Calculated properties

Formula	Symmetry	Case	Theory	Surface energy [J/m²]
CuAuO2	P63/mmc	(10-10) surface, 5.2 Å film	MACE-MPA-0 (machine-learned potential)	0.2
monoclinic Au2Ga4Sr3(010) slab	C2/m	6.7 Å thick film	r2SCAN	0.9
monoclinic CoNi3Pd(010) slab	Cm	5.1 Å thick film	PET-OMat-S (machine-learned potential)	2.1
Co2PdNi2	I4/mmm	(110) surface, 3.6 Å film	PBEsol	2.4